Within GGA-PBEsol, a (11-20)-oriented surface of GaAlN2 (P3m1) (4.7 Å film) is found to have an electron affinity χ of 3.90 eV.
A (001)-oriented surface of GeSiO4 (P2_1/c) (7.0 Å film) was studied in HSE06@PBE, where its electron affinity χ equals 3.69 eV.
Within r²SCAN, a (110)-oriented surface of rock-salt silver chloride (21.2 Å film) is found to have an electron affinity χ of 4.32 eV. Measurements on AgCl (Fm-3m) find an electron affinity of 3 eV.
A (010)-oriented surface of niobium(V) oxide (Pmmn) (12.9 Å film) was studied in r²SCAN, where its electron affinity χ equals 4.31 eV. Measurements on Nb2O5 (phase not stated) find an electron affinity of 4.33 eV.
Within GGA-PBE, a (11-20)-oriented surface of lanthanum oxyselenide (P-3m1) (8.1 Å film) is found to have an electron affinity χ of 1.85 eV.
Within PBE+D3(BJ), a (110)-oriented surface of vacancy-ordered double perovskite cesium hexachloroplumbate(IV) (Fm-3m) (7.7 Å film) is found to have an electron affinity χ of 5.57 eV.
Within HSE, a 2D sheet of Sc4SSe3Te2 is found to have an electron affinity χ of 4.73 eV.
Within GGA-PBEsol, the (110) surface of SnSSe (Imma) (5.3 Å film) is found to have an electron affinity χ of 4.71 eV.
A slab model of the (110) surface of strontium sulfide (about 8 Å thick, with Ca for the outermost Sr) was studied in SCAN, where its electron affinity χ equals 2.13 eV.
A (0001)-oriented surface of rhodium(III) oxide (R-3c) (9.2 Å film) was studied in PBE0@PBE, where its electron affinity χ equals 4.04 eV.
Within GGA-PBEsol, the (111) surface of Cu2O (Pn-3m) (10.0 Å film) is found to have an electron affinity χ of 4.61 eV. Experimentally, Cu2O (Pn-3m) has an electron affinity of 3.1 eV (approximate value).
A 2D sheet of Bi3SbTe6 (Cm) (2 layers) was studied in r2SCAN+rVV10 (remark: doubtful), where its electron affinity χ equals 4.40 eV.
Within GGA-PBE, a (0001)-oriented surface of hexagonal-diamond germanium (13.2 Å film, hydrogen-capped) is found to have an electron affinity χ of 3.98 eV.
Within PBE+D3(BJ), a 2D sheet of BiSbTe3 (R3m) (2 layers) (remark: doubtful) is found to have an electron affinity χ of 4.32 eV.
Within GGA-PBEsol, the (11-20) surface of MgCdZn2S4 (R3m) (7.8 Å film) is found to have an electron affinity χ of 3.75 eV.
Within GGA-PBEsol, a (11-20)-oriented surface of TlYS2 (R-3m) (4.0 Å film) is found to have an electron affinity χ of 2.98 eV.